BaSr2Zn4 in Immm, (001) surface by r2SCAN meta-GGA -> WF 2.5 eV
NbNiSi2 in Pnma by r2SCAN meta-GGA -> ρ 6.03 g/cm³, signed distance to the hull of all other phases (positive above) 303 meV per atom, E_coh 5.42 eV per atom, total DOS at the Fermi energy 0.33 per eV per atom
K2MnV2O7 in P-421m by r²SCAN+U -> bulk modulus B 39 GPa
Mg2HgZnS4 in Pmn21 by the Wannier-Mott model (on r²SCAN's masses and permittivity) (remark: by the Wannier-Mott model) -> calculated exciton binding energy Eb accounted for in the optical band gap 0.09 eV
Sc4BiS2 in R-3m by r2SCAN meta-GGA -> ρ 5.04 g/cm³, signed distance to the hull of all other phases (positive above) 152 meV per atom, E_coh 4.82 eV per atom, total DOS at the Fermi energy 0.64 per eV per atom
CaCo2O4 in Pmmn, (201)-oriented surface, no spin by r²SCAN+U -> ionisation energy 5.3 eV
Pu3Al in Pm-3m, (111)-oriented surface by r2SCAN meta-GGA -> WF 3.1 eV
CsCl-type MnRh by r2SCAN meta-GGA (remark: the magnetic order is undecided) -> magnetic moment 0.0 μB per atom
YAgCr2O8 in I-4 by r2SCAN meta-GGA -> formation energy from the elements -2.1 eV per atom
YFe5B2 in P4/mmm by r2SCAN meta-GGA -> ρ 6.42 g/cm³, signed distance to the hull of all other phases (positive above) 371 meV per atom, E_coh 4.85 eV per atom, total DOS at the Fermi energy 0.36 per eV per atom
MnPd12Bi3 in P4/mmm by r2SCAN meta-GGA -> formation energy from the elements -0.3 eV per atom
Hf3SnO8 in P2, temperature: 300 by HSE06 hybrid DFT -> κph at 300 K along the most thermally conductive direction, from the BTE at the HSE06 level 13.96 W/(m K), average isotopically pure lattice thermal conductivity at 300 K (BTE, HSE06) 12.24 W/(m K), HSE06-BTE ratio of four-phonon to total scattering for heat-conducting modes at T = 300 K 3.0 %, cutoff MFP giving half of the total lattice thermal conductivity at 300 K by the BTE with the HSE06 hybrid functional 64.4 nm, aa component of the lattice thermal conductivity tensor at 300 K (phonon Boltzmann equation, DFT-HSE06) 13.72 W/(m K), lattice thermal conductivity along the b axis at 300 K from the Boltzmann transport equation with HSE06 9.16 W/(m K)